[r²SCAN+rVV10] C18H8Ag3N3O3 (C2/c, No. 15): average volume per atom = 12 Å³/atom